When CdAsO2Cl [P21/m] is calculated with r2SCAN, the mean distance between the arsenic site and the 4 closest atoms is 1.942 angstrom.
When BiAsO4 [Pbcn] is calculated with r2SCAN (remark: doubtful: two programs disagree under PBEsol), the mean distance between the arsenic site and the 4 closest atoms is 1.699 angstrom.
We ran r2SCAN on monoclinic Al2AsInP2 [Cm, #8] and found that its mean distance between the arsenic site and the 4 closest atoms is 2.498 angstrom.